DFT results

formula, space group, theory, result
NaYMgWO₆, P2₁, r2SCAN, rms displacement along one axis at 0 K (Na) 0.065 Å; rms displacement along one axis at 0 K (Y) 0.035 Å; rms displacement along one axis at 0 K (Mg) 0.048 Å; rms displacement along one axis at 0 K (W) 0.026 Å; rms displacement along one axis at 0 K (O) 0.055 Å
MgAl₂S₄, R3̄m, r2SCAN+rVV10, rms displacement along one axis at 0 K (Mg) 0.059 Å; rms displacement along one axis at 0 K (Al) 0.052 Å; rms displacement along one axis at 0 K (S) 0.052 Å
SrAg2TiF8, P2/m, r2SCAN, rms displacement along one axis at 0 K (Ag) 0.051 Å; rms displacement along one axis at 0 K (Sr) 0.048 Å; rms displacement along one axis at 0 K (Ti) 0.044 Å; rms displacement along one axis at 0 K (F) 0.071 Å
Na₃GdBr₆, P2₁/c, r2SCAN+rVV10, rms displacement along one axis at 0 K (Na) 0.085 Å; rms displacement along one axis at 0 K (Gd) 0.041 Å; rms displacement along one axis at 0 K (Br) 0.057 Å
orthorhombic perovskite TbRhO₃, -, r2SCAN, rms displacement along one axis at 0 K (Tb) 0.031 Å; rms displacement along one axis at 0 K (Rh) 0.029 Å; rms displacement along one axis at 0 K (O) 0.054 Å
L12-ordered Mn₃Ir, -, r2SCAN, rms displacement along one axis at 0 K (Mn) 0.041 Å; rms displacement along one axis at 0 K (Ir) 0.029 Å
CaIn₂TiO₆, R3, r2SCAN, rms displacement along one axis at 0 K (Ca) 0.046 Å; rms displacement along one axis at 0 K (In) 0.034 Å; rms displacement along one axis at 0 K (Ti) 0.039 Å; rms displacement along one axis at 0 K (O) 0.055 Å
Sc₂Ni, Fd3̄m, r2SCAN, rms displacement along one axis at 0 K (Sc) 0.051 Å; rms displacement along one axis at 0 K (Ni) 0.055 Å
La₂WO₆, P2₁2₁2₁, r2SCAN, rms displacement along one axis at 0 K (La) 0.034 Å; rms displacement along one axis at 0 K (W) 0.028 Å; rms displacement along one axis at 0 K (O) 0.059 Å
Ca₂YAgSe₄, P2/m, r2SCAN+rVV10, rms displacement along one axis at 0 K (Ag) 0.064 Å; rms displacement along one axis at 0 K (Ca) 0.052 Å; rms displacement along one axis at 0 K (Y) 0.041 Å; rms displacement along one axis at 0 K (Se) 0.044 Å
SrMg2N2, P-3m1, r2SCAN, rms displacement along one axis at 0 K (Sr) 0.040 Å; rms displacement along one axis at 0 K (Mg) 0.050 Å; rms displacement along one axis at 0 K (N) 0.057 Å
Ba₂ZnAs₂, Cmc2₁, r2SCAN+rVV10, rms displacement along one axis at 0 K (Ba) 0.041 Å; rms displacement along one axis at 0 K (Zn) 0.050 Å; rms displacement along one axis at 0 K (As) 0.045 Å